Simulation summary

We ran optB86b-vdW on rhombohedral Ge<sub>3</sub>As<sub>2</sub>Se<sub>6</sub> (space group R-3m) and found that its crystallographic density D<sub>x</sub> is 5.62 g/cm^3 and its formation energy ΔE<sub>cp</sub> relative to the most competing phases is 9 meV atom⁻¹. We ran r2SCAN on cubic Pd<sub>16</sub>C (palladium carbide) (space group Im-3m) (remark: the magnetic order is undecided) and found that its largest atomic magnetic moment is 0.25 Bohr magnetons, its μ<sub>0M</sub> is 0.14 T, its magnitude of the spin polarization at the Fermi level is 48 % and its lowest energy among non-FM spin configurations, referenced to FM is 3.4 meV per magnetic atom. When monoclinic Sr<sub>2</sub>Au<sub>3</sub>Si (strontium gold silicide) (space group Cm) is calculated with r2SCAN, the V/N is 23.6 A^3/atom. When rhombohedral intermetallic Fe<sub>5</sub>Co<sub>2</sub>(11-20) (space group R-3m) is calculated with RPBE, the nitrogen adsorption energy calculated with the RPBE functional is -0.59 eV.